First-principles data

Q: What does DFT-HSE06 give for holmium oxide chloride in P4/ncc, no. 130 (remark: 4f levels left out)?
A: The theoretical Eg^dir is 6.25 eV.